DFT results

TlInAt2 in R-3m was studied in r2SCAN shifted to the HSE06 gap with spin–orbit coupling, where its ordinary index n$_o$ at 589 nm (E ⊥ c) equals 3.92 and its n (E ∥ c, λ = 589 nm) equals 3.93. La4N2Te2Se in C2/m was studied in r2SCAN+rVV10 shifted to the HSE06 gap, where its refractive index for 589 nm light polarised parallel to the b-axis equals 2.54, its refractive index at 589 nm at 4° to the c axis equals 2.98 and its refractive index at 589 nm nearly normal to the bc plane equals 3.11. monoclinic TiSc$_2$Na$_3$S$_6$ in #12 was studied in r2SCAN shifted to the HSE06 gap, where its 589 nm index of refraction with vibration direction nearly normal to (001) equals 2.33, its refractive index at 589 nm for light polarized at 41° to b equals 2.61 and its refractive index n at 42° from [100] (λ = 589 nm) equals 2.64. Within r2SCAN+rVV10 shifted to the HSE06 gap, Li2TlI2Br in P-4m2 is found to have an ordinary index n$_o$ at 589 nm (E ⊥ c) of 2.13 and a n (E ∥ c, λ = 589 nm) of 2.12. monoclinic VLiP$_2$Se$_6$ in #5 was studied in r2SCAN+rVV10 shifted to the HSE06 gap, where its refractive index at 589 nm at 34° to the c axis equals 2.67, its refractive index n at 17° from [100] (λ = 589 nm) equals 2.97 and its refractive index for 589 nm light polarised parallel to the b-axis equals 3.10. orthorhombic RhAgF$_4$ in #65 was studied in r2SCAN shifted to the HSE06 gap, where its refractive index n along [100] at λ = 589 nm equals 2.08, its refractive index for 589 nm light polarised parallel to the b-axis equals 1.90 and its n (E ∥ c, λ = 589 nm) equals 1.88. monoclinic WO$_8$P$_2$ in #12 was studied in r2SCAN+rVV10 shifted to the HSE06 gap, where its 589 nm index of refraction with vibration direction nearly normal to (001) equals 1.84, its refractive index for 589 nm light polarised parallel to the b-axis equals 1.93 and its refractive index n at 5° from [100] (λ = 589 nm) equals 1.95. Within r2SCAN+rVV10 shifted to the HSE06 gap, trigonal MgDyKCl$_6$ in #163 is found to have an ordinary index n$_o$ at 589 nm (E ⊥ c) of 1.68 and a n (E ∥ c, λ = 589 nm) of 1.66. C12H24Br2N6S3Zn in R3 was studied in r2SCAN+rVV10 shifted to the HSE06 gap, where its ordinary index n$_o$ at 589 nm (E ⊥ c) equals 1.82 and its n (E ∥ c, λ = 589 nm) equals 1.76. triclinic C$_{16}$H$_{26}$Cl$_2$N$_2$O$_{16}$ in #2 was studied in r2SCAN+rVV10 shifted to the HSE06 gap, where its refractive index at 589 nm nearly normal to the bc plane equals 1.55, its refractive index at 589 nm at 28° to the c axis equals 1.71 and its refractive index at 589 nm for light polarized at 35° to b equals 1.87. Within r2SCAN shifted to the HSE06 gap, trigonal CuSrLiF$_6$ in #149 is found to have an ordinary index n$_o$ at 589 nm (E ⊥ c) of 1.57 and a n (E ∥ c, λ = 589 nm) of 1.56. monoclinic VAlAc$_2$O$_6$ in #12 was studied in r2SCAN+U shifted to the HSE06 gap, where its refractive index at 589 nm normal to the bc plane equals 2.05, its refractive index for 589 nm light polarised parallel to the b-axis equals 2.11 and its n (E ∥ c, λ = 589 nm) equals 2.11. Ag2Al2GeS6 in C2/m was studied in r2SCAN shifted to the HSE06 gap, where its refractive index for 589 nm light polarised parallel to the b-axis equals 2.68, its refractive index at 589 nm nearly normal to the bc plane equals 2.69 and its refractive index at 589 nm at 10° to the c axis equals 2.74. monoclinic C$_{15}$H$_{14}$FNO$_4$ in #7 was studied in r2SCAN+rVV10 shifted to the HSE06 gap, where its refractive index at 589 nm at 20° to the c axis equals 1.63, its refractive index n at 32° from [100] (λ = 589 nm) equals 1.74 and its refractive index for 589 nm light polarised parallel to the b-axis equals 1.79. Eu(OH)Cl in P63mc was studied in r2SCAN shifted to the HSE06 gap, where its ordinary index n$_o$ at 589 nm (E ⊥ c) equals 1.89 and its n (E ∥ c, λ = 589 nm) equals 1.83. Within r2SCAN+rVV10 shifted to the HSE06 gap, Sn2Sb2Te4S in P-3m1 is found to have an ordinary index n$_o$ at 589 nm (E ⊥ c) of 4.84 and a n (E ∥ c, λ = 589 nm) of 5.79.